First-principles data

MoWSr<sub>6</sub>O<sub>12</sub> in R-3 was studied in r2SCAN, where its magnetic moment per atom equals 0.00 μB per atom.